Compound  Space group  System  Theory  Remark  Relative energy vs. P-4m2 ordering [meV per atom]
HgCdSeTe  P-4m2  Pmm2 order with 33% unlike pairs  PET-OMat-S (machine-learned potential)  -  1.080
Mn2IrCo2PdGa2  Pmmm  -  MACE-MPA-0 (machine-learned potential)  -  28.95
tetragonal Ni2SSe  I-4m2, no. 119  -  SCAN  doubtful: it includes the strain energy of another functional's geometry  13.43
orthorhombic CsK3S2  Fmmm, no. 69  -  HSE06  -  -1.636
orthorhombic Mn2IrCo2PdAl2  Imma, no. 74  -  optPBE-vdW  doubtful: it includes the strain energy of another functional's geometry  35.72
Ga4NPAs2  I-42m  -  GFN1-xTB (tight binding)  -  13.21